First-principles data

As measured, GaAs (zinc-blende, F-43m) has a surface energy of 0.86 J/m² ((110) face). the (10-10) wurtzite gallium arsenide surface (P6_3mc, #186) (3.4 Å slab) was studied in r²SCAN, where its surface energy per unit area equals 0.5 J/m^2.
the (001) B20 nickel monosilicide surface (P2_13, #198) (8.9 Å slab) was studied in PET-MAD-S 1.6 (machine-learned potential), where its surface energy per unit area equals 0.9 J/m^2.
the (100) ordered PtGe0.5Si0.5 surface (Pmma, #51) (9.9 Å slab) was studied in PBE, where its surface energy per unit area equals 0.5 J/m^2.
Within LDA, the (010) Ti9Se2 surface (Pbam, #55) (7.7 Å slab) (remark: doubtful: it includes the strain energy of another functional's geometry) is found to have a surface energy per unit area of 1.7 J/m^2.
Within PBE, the (11-20) ordered Ta0.5Nb0.5N surface (P-6m2, #187) (4.4 Å slab) (remark: doubtful: it includes the strain energy of another functional's geometry) is found to have a surface energy per unit area of 3.2 J/m^2.
Within PBEsol, the (100) surface of Ni3Sn (Pmmn) (8.4 Å film) is found to have a surface energy per unit area of 1.7 J/m^2.
Within SevenNet-0 (machine-learned potential), the (10-10) 2H-aluminum nitride surface (5.4 Å slab) is found to have a surface energy per unit area of 1.9 J/m^2.
When CdO (Fm-3m) is measured, the mean surface energy is 0.5 J/m² (rough surface enthalpy from heat of dissolution of powder, heat of solution calorimetry). Within PBEsol, the (001) face of monteponite (cadmium oxide) (11.9 Å slab) (remark: doubtful: it includes the strain energy of another functional's geometry) is found to have a surface energy per unit area of 0.8 J/m^2.
Within PBE, the (110) L10 NiCu surface (8.7 Å slab) (remark: doubtful: it includes the strain energy of another functional's geometry) is found to have a surface energy per unit area of 1.9 J/m^2.
the (010) ordered PbS0.5Te0.5 surface (C2/m, #12) (11.0 Å slab) was studied in PBEsol, where its surface energy per unit area equals 0.4 J/m^2.
The (0001) surface of InGaO3 (R-3) (9.5 Å film) was studied in PBE, where its surface energy per unit area equals 1.0 J/m^2.
the (11-20) BiPd surface (P6_3/mmc, #194) (4.3 Å slab) was studied in PBEsol, where its surface energy per unit area equals 0.7 J/m^2.
Within PBE, the (11-20) surface of Au3AgIn (P3m1) (9.2 Å film) is found to have a surface energy per unit area of 0.6 J/m^2.
Within r²SCAN, the (110) rock-salt titanium nitride surface (10.3 Å slab) (remark: doubtful: it includes the strain energy of another functional's geometry) is found to have a surface energy per unit area of 3.0 J/m^2.
the (010) TlSbSn2O6 surface (Amm2, #38) (8.6 Å slab) was studied in optB88-vdW (remark: doubtful: it includes the strain energy of another functional's geometry), where its surface energy per unit area equals 0.9 J/m^2.
Within vdW-DF-C09, the (010) surface of ReCoP (Pnma) (3.8 Å film) (remark: doubtful: it includes the strain energy of another functional's geometry) is found to have a surface energy per unit area of 2.9 J/m^2.